Calculated properties

r2SCAN+rVV10 run on InGaTe in R-3m finished: average volume per atom = 29.0 Å3/atom
revTPSS run on ZnGa in Cmcm finished: net magnetization = 0.00 μB per atom
r2SCAN meta-GGA run on RuCu3Si8P12 in P1 finished: calculated E_gap = 0.14 eV
r2SCAN, an upper bound run on Y2Bi2O7 in P21 finished: potential well depth ΔE of the polar state = 74.5 meV atom⁻¹, barrier height ΔE for switching the polarization from +P to −P = 74.5 meV atom⁻¹
r2SCAN meta-GGA run on Hf6Rh7Al16 in Fm-3m finished: formation energy from the elements = -0.86 eV/atom
r2SCAN meta-GGA run on BiAlO3 in Pcca (remark: with spin-orbit coupling) finished: E_hull (compound itself excluded from the hull) = 51 meV atom⁻¹
r2SCAN+U run on MgMo2O4 in F-43m, no spin finished: average volume per atom = 11.2 Å3/atom
r2SCAN meta-GGA run on Co3Ru in Fm-3m finished: G = 95 GPa, modulus of elasticity = 250 GPa